crystal & symmetry & case & method & remark & principal ¹⁷O hyperfine value (smallest in size) [MHz] & principal ¹⁷O hyperfine value (middle in size) [MHz] & principal ¹⁷O hyperfine value (largest in size) [MHz] & core-polarization part of the isotropic ¹⁷O hyperfine coupling [MHz] \\
\hline
monoclinic HfO2 & P21/c & La on Hf's site next to interstitial Cu, charge -1, spin 1/2, about C1 symmetry, nucleus: O with 1 Cu at 1.94 Å, 2 Hf at 2.09 to 2.10 Å and 1 La at 2.42 Å, 1.94 Å from the atom with the most spin & DFT-HSE06 & this charge is never the stable one & -14.4 & -14.8 & -54.3 & 10.7 \\
alpha-Al2O3 & R-3c & interstitial Ni, charge +1, spin 1/2, about Ci symmetry, nucleus: O with 4 Al at 1.88 to 2.05 Å and 1 Ni at 2.01 Å, 2.01 Å from the atom with the most spin, mean of 4 alike & DFT-HSE06 & - & -22.8 & -23.1 & -42.0 & 3.82 \\
cubic yttria & Ia$\bar{3}$, No. 206 & Sb at the Y position, charge -3, spin 1/2, on the Y site with 6 O at a mean 2.28 Å, about C2 symmetry, nucleus: O with 1 Sb at 2.15 Å and 3 Y at 2.15 to 2.18 Å, 2.15 Å from the atom with the most spin, mean of 2 alike & DFT-HSE06 & this charge is never the stable one & -10.7 & -11.8 & -50.5 & 10.1 \\
alpha-quartz silicon dioxide & P3$_2$21, No. 154 & Al–S defect pair ($\mathrm{Al_{Si}}$–$\mathrm{S_{O}}$), charge 0, spin 1/2, about C1 symmetry, nucleus: O with 2 Si at 1.59 to 1.62 Å, 3.02 Å from the atom with the most spin & DFT-HSE06 & - & 1.93 & 1.99 & -12.3 & 3.75 \\
ordered Hf$_{0.5}$Zr$_{0.5}$O$_2$ & Pc, No. 7 & C–Si defect pair ($\mathrm{C_{O}}$–$\mathrm{Si_{Hf}}$), polar orthorhombic phase, Hf and Zr in alternate (001) planes, charge +1, spin 1/2, on the O site with 2 Hf and 1 Zr at a mean 2.11 Å, about C1 symmetry, nucleus: O with 2 Zr at 2.02 to 2.16 Å and 1 Hf at 2.08 Å, 2.78 Å from the atom with the most spin & DFT-HSE06 & - & -5.19 & -5.39 & -16.1 & 2.77 \\
monoclinic zirconium dioxide & P2$_1$/c, No. 14 & Ga at the Zr position, charge +2, spin 3/2, about C1 symmetry, nucleus: O with 3 Zr at 2.06 to 2.14 Å, 4.72 Å from the atom with the most spin & DFT-HSE06 & a lower, rearranged state exists & 0.52 & 0.72 & -10.2 & 3.07 \\
hafnium orthosilicate (HfSiO$_4$) & I4$_1$/amd, No. 141 & Al–La defect pair ($\mathrm{Al_{Si}}$–$\mathrm{La_{Hf}}$), charge -1, spin 1/2, about C1 symmetry, nucleus: O with 1 Si at 1.64 Å and 2 Hf at 2.13 to 2.27 Å, 2.59 Å from the atom with the most spin & DFT-HSE06 & - & -8.62 & -8.71 & -20.4 & 2.85 \\
beta-Ga2O3 & C2/m & Li on Ga's site next to Ti on Ga's site, charge +2, spin 3/2, on the Ga site with 4 O at a mean 1.84 Å and the Ga site with 6 O at a mean 2.00 Å, about Cs symmetry, nucleus: O with 1 Li at 1.89 Å and 2 Ga at 1.89 to 2.01 Å, 2.99 Å from the atom with the most spin, mean of 2 alike & DFT-HSE06 & the ground state is unsure & 21.0 & 21.4 & -103 & 35.6 \\